Q: What does DD-RSH-CAM give for a silver-for-aluminum substitution in rhombohedral LaAlO3?
A: The nearest-neighbor Ag-O distance (charge state -1) is 2.08 angstrom, the silver displacement from the lattice site in the -1 charge state is 0.00 angstrom, the nearest-neighbor Ag-O distance (charge state -2) is 2.12 angstrom and the silver displacement from the lattice site in the -2 charge state is 0.33 angstrom.